First-principles data

Within r²SCAN linear response, L12 GaFe3 (space group Pm-3m, cubic) (transition: Curie) is found to have a mean-field T_C from linear-response exchange parameters of 1805 K, a linear-response Curie–Weiss temperature Θ_CW of 1805 K and an energy width of the spin-wave dispersion from a linear-response (LR) calculation of 524 meV.

Within r²SCAN linear response, ZnFe (space group P4/mmm, tetragonal) (transition: Curie) is found to have a mean-field T_C from linear-response exchange parameters of 1537 K, a linear-response Curie–Weiss temperature Θ_CW of 1537 K and an energy width of the spin-wave dispersion from a linear-response (LR) calculation of 820 meV.

B2 FeCo (space group Pm-3m) (transition: Curie) was studied in r²SCAN linear response, where its mean-field T_C from linear-response exchange parameters equals 3083 K, its linear-response Curie–Weiss temperature Θ_CW equals 2705 K, its energy width of the spin-wave dispersion from a linear-response (LR) calculation equals 1467 meV and its linear-response spin-wave stiffness constant equals 639 meV Å².

Within r²SCAN linear response, Ni6MnAs (space group P4/mmm, tetragonal) (transition: Curie) is found to have a mean-field T_C from linear-response exchange parameters of 1078 K, a linear-response Curie–Weiss temperature Θ_CW of 1078 K and an energy width of the spin-wave dispersion from a linear-response (LR) calculation of 106 meV.